DFT results

With r2SCAN+rVV10, we obtain for a surface Pt atom (bonded to 9 Pt, and to Cl and Mo of the adsorbate; 0.1 Å above the adsorbate-free surface's top heavy atom) beside intact adsorbed MoO2Cl2 on clean (111) surface of platinum (coverage 0.94 per nm²) (remark: partly dissociated, with a bond stretched by over 18%) a lower end of the Pt–Pt bond-length range of 2.74 angstrom, a longest Pt–Pt bond length of 2.93 angstrom, a Pt–Cl bond length to the adsorbate of 2.53 angstrom and a Pt–Mo bond length to the adsorbate of 3.00 angstrom.